DFT results

HSE06 on r²SCAN geometries gives an In atom (neighbours O at 2.09, 2.15, 2.16 and 2.16 Å; nearest metal Zn at 2.91 Å; 1.85 Å from the defect) with the most spin in its sphere at an O vacancy (charge +1; the missing O was bonded to 3 In and 1 Zn; nearest metals In at 1.9 Å, Zn at 2.2 Å, In at 2.5 Å, In at 2.8 Å and In at 2.9 Å) in a-InGaZnO₄ (low density, 5.53 g/cc) (remark: not checked against measurements; a learned potential made the glass; this method's Ga and In couplings were 30 to 70% too small in two measured radicals; the isotropic part lacks core polarization; this form is never the stable one in HSE06) an isotropic ¹¹⁵In hyperfine coupling of 2640 MHz, a principal ¹¹⁵In hyperfine value (smallest in size) of 2565 MHz, a principal ¹¹⁵In hyperfine value (middle in size) of 2569 MHz and a principal ¹¹⁵In hyperfine value (largest in size) of 2787 MHz.